Computed values

| compound | case | functional | remark | polar displacement in the middle of the film as a fraction of the bulk value, along the bulk displacement direction [%] | mid-film cation–anion polar displacement (in-plane magnitude) [angstrom] | magnitude of the out-of-plane cation off-centering relative to the anions at the slab center [angstrom] |
|---|---|---|---|---|---|---|
| a free-standing (010) film of 6 cation layers cut from polar orthorhombic (Pca21) HfO2 | polar axis c, at +3% biaxial strain, bare | r2SCAN+rVV10 | not checked against measurements; it may have no barrier to the lower form; only metastable | 122 | 0.308 | 0.000 |